## IrV2Te6 (C2/m), 193Ir Mössbauer spectrum
r²SCAN results
nuclear quadrupole splitting of Ir: 1.69 mm/s
principal component of the electric field gradient at the iridium site: 10.9 ×10²¹ V/m²
electric field gradient asymmetry η at the iridium nucleus: 0.22

## Ba2RhAuGe (P4/nmm), 197Au Mössbauer spectrum
r²SCAN results
nuclear quadrupole splitting of Au: -2.13 mm/s
principal component of the electric field gradient at the gold site: -20.1 ×10²¹ V/m²
electric field gradient asymmetry η at the gold nucleus: 0.00

## Sc4Rh2PdAu (R-3m), 197Au Mössbauer spectrum
r²SCAN results
nuclear quadrupole splitting of Au: -0.02 mm/s

## TiIr4Zn2Ge (P4/mmm), 193Ir Mössbauer spectrum
r²SCAN results
nuclear quadrupole splitting of Ir: 0.38 mm/s
principal component of the electric field gradient at the iridium site: 2.49 ×10²¹ V/m²
electric field gradient asymmetry η at the iridium nucleus: 0.16

## CuAuSn6 (C2/m), 197Au Mössbauer spectrum
r²SCAN results
nuclear quadrupole splitting of Au: 0.88 mm/s
principal component of the electric field gradient at the gold site: 8.15 ×10²¹ V/m²
electric field gradient asymmetry η at the gold nucleus: 0.33

## La12Co5Ir (C2/m), 193Ir Mössbauer spectrum
r2SCAN+rVV10 results
nuclear quadrupole splitting of Ir: -0.55 mm/s
principal component of the electric field gradient at the iridium site: -3.56 ×10²¹ V/m²
electric field gradient asymmetry η at the iridium nucleus: 0.05

## CaZrIr2Al (I-4m2), 193Ir Mössbauer spectrum
r²SCAN results
nuclear quadrupole splitting of Ir: -3.37 mm/s
principal component of the electric field gradient at the iridium site: -20.0 ×10²¹ V/m²
electric field gradient asymmetry η at the iridium nucleus: 0.77

## AuScSnTe3 (P2_1/m), 197Au Mössbauer spectrum
r2SCAN+rVV10 results
nuclear quadrupole splitting of Au: 1.90 mm/s
principal component of the electric field gradient at the gold site: 16.7 ×10²¹ V/m²
electric field gradient asymmetry η at the gold nucleus: 0.66

## La2AuGa7 (P-4m2), 197Au Mössbauer spectrum
r²SCAN results
nuclear quadrupole splitting of Au: -1.91 mm/s
principal component of the electric field gradient at the gold site: -18.0 ×10²¹ V/m²
electric field gradient asymmetry η at the gold nucleus: 0.00

## Pm3AuO6 (P-1), 197Au Mössbauer spectrum
r²SCAN results
nuclear quadrupole splitting of Au: 1.60 mm/s
principal component of the electric field gradient at the gold site: 14.6 ×10²¹ V/m²
electric field gradient asymmetry η at the gold nucleus: 0.45

## Y2ScAuO (P4/mmm), 197Au Mössbauer spectrum
r²SCAN results
nuclear quadrupole splitting of Au: 0.79 mm/s
principal component of the electric field gradient at the gold site: 7.42 ×10²¹ V/m²
electric field gradient asymmetry η at the gold nucleus: 0.00

## BaGdAuTe3 (Cmcm), 197Au Mössbauer spectrum
r2SCAN+rVV10 results
nuclear quadrupole splitting of Au: -0.59 mm/s
principal component of the electric field gradient at the gold site: -4.84 ×10²¹ V/m²
electric field gradient asymmetry η at the gold nucleus: 0.95

## CaPtIrO6 (P-31c), 193Ir Mössbauer spectrum
r²SCAN results
nuclear quadrupole splitting of Ir: 1.69 mm/s
principal component of the electric field gradient at the iridium site: 10.9 ×10²¹ V/m²
electric field gradient asymmetry η at the iridium nucleus: 0.00

## Ni4IrCu3 (P2/c), 193Ir Mössbauer spectrum
r²SCAN results
nuclear quadrupole splitting of Ir: -0.09 mm/s
principal component of the electric field gradient at the iridium site: -0.52 ×10²¹ V/m²
electric field gradient asymmetry η at the iridium nucleus: 0.71

## SrCu2Au4 (I4/mmm), 197Au Mössbauer spectrum
r²SCAN results
nuclear quadrupole splitting of Au: 2.09 mm/s
principal component of the electric field gradient at the gold site: 18.8 ×10²¹ V/m²
electric field gradient asymmetry η at the gold nucleus: 0.54

## VAuGa (P4/nmm), 197Au Mössbauer spectrum
r²SCAN results
nuclear quadrupole splitting of Au: -1.19 mm/s
principal component of the electric field gradient at the gold site: -11.2 ×10²¹ V/m²
electric field gradient asymmetry η at the gold nucleus: 0.00